[PBE] rock-salt BaSe (space group Fm-3m), -0.75% biaxial strain in the (001) plane: energy relative to the unstrained cell = 1.419 meV/atom, mean in-plane stress, positive in tension = -0.705 GPa
[MACE-MPA-0 (machine-learned potential)] KCo2In9 (space group P6/mmm), -3% biaxial strain in the (10-10) plane: energy relative to the unstrained cell = 9.432 meV/atom, mean in-plane stress, positive in tension = -2.147 GPa
[PBEsol] Rb4PtPdC4 (space group P-3m1, #164), +3% biaxial strain in the (0001) plane, other dimensions held: energy relative to the unstrained cell = 7.071 meV/atom, mean in-plane stress, positive in tension = 1.412 GPa
[PET-MAD-S 1.6 (machine-learned potential)] LiLaPbP2 (space group Pmmm, #47), +0.75% uniaxial strain along [100]: energy relative to the unstrained cell = 0.393 meV/atom, uniaxial stress, positive in tension = 0.721 GPa
[PET-OMat-S (machine-learned potential)] W2SSe3, sheet, -0.5% biaxial strain in its plane: energy relative to the unstrained cell = 0.625 meV/atom, mean in-plane stress, positive in tension = -0.627 N/m
[PET-OMat-S (machine-learned potential)] MnFe3 (space group C2/m, #12), +2% biaxial strain in the (001) plane, other dimensions held: energy relative to the unstrained cell = 6.626 meV/atom, mean in-plane stress, positive in tension = 4.046 GPa
[PET-OMat-S (machine-learned potential)] MnFe2Ni9 (space group P-3m1, #164), +3% biaxial strain in the (0001) plane: energy relative to the unstrained cell = 22.72 meV/atom, mean in-plane stress, positive in tension = 10.20 GPa
[PET-MAD-S 1.6 (machine-learned potential)] Cu2In2SSe3 (space group C2), +1.5% biaxial strain in the (100) plane: energy relative to the unstrained cell = 1.921 meV/atom, mean in-plane stress, positive in tension = 0.813 GPa